Computed values

Si on the Cu site at the (112)[1-10] symmetric tilt grain boundary in θ-CuAl2, substituting for Cu 1.5 Å from the boundary plane, one solute atom per 0.83 nm² / DFT-r2SCAN (remark: not checked against measurements) / segregation energy from a substitutional site in bulk CuAl2 (negative if bound): 0.30 eV
Cu substituting for Al at the coincidence interface of Al-terminated θ-CuAl2(001) with Ti(0001), one antisite atom per 1.08 nm², matched at 3:15 surface cells, rotated by 15°, Ti strained by 0.1% and -3.6% / RPBE (remark: not checked against measurements; an idealized interface, with no sites tried inside the Ti; the partner has distorted; the interface was relaxed in a higher electronic state) / segregation energy from a substitutional site in bulk CuAl2 (negative if bound) (most stable site): -0.31 eV
S substituting for Cu at the coincidence interface of Al-terminated θ-CuAl2(001) with two sheets of graphene, one solute atom per 1.08 nm², matched at 3:20 surface cells, rotated by 15°, graphene strained by 3.5% and -0.4% / rev-vdW-DF2 (remark: not checked against measurements; an idealized interface, with no sites tried inside the graphene; the solute relaxes over 1 Å off that site) / segregation energy from a substitutional site in bulk CuAl2 (negative if bound) (most stable site): -1.52 eV
Al substituting for Cu at the coincidence interface of Al-terminated θ-CuAl2(001) with O-terminated α-quartz SiO2(0001), one antisite atom per 1.08 nm², matched at 3:5 surface cells, rotated by 15°, SiO2 strained by 3.5% and -0.4% / RPBE (remark: not checked against measurements; an idealized interface, with no sites tried inside the SiO2; the partner has distorted) / segregation energy from a substitutional site in bulk CuAl2 (negative if bound) (most stable site): -0.16 eV